Simulation summary

Formula  Space group  System  Method  Remark  Thermopower at 300 K for a doping level of 1e+18 cm⁻³ [μV K⁻¹]  Thermopower at 300 K for a doping level of 1e+19 cm⁻³ [μV K⁻¹]  Thermopower at 300 K for a doping level of 1e+20 cm⁻³ [μV K⁻¹]  Thermopower at 300 K for a doping level of 1e+21 cm⁻³ [μV K⁻¹]
BaSn2IF5  Pmma  electrons  HSE06 + SOC  -  -414  -223  -79  -57
BaTe<sub>3</sub>  P-42<sub>1</sub>m, no. 113  free holes  r²SCAN + SOC  The undoped crystal's own electrons and holes change the coefficient by 10 μV/K or more up to 10¹⁹ per cm³ at 900 K, and the second set's often at heavier doping and lower temperature too. Those values hang on the gap, and on giving electrons and holes the same relaxation time. r2SCAN usually makes a gap too narrow. HSE06 gives these bands a gap of 1.38 eV  672  474  284  117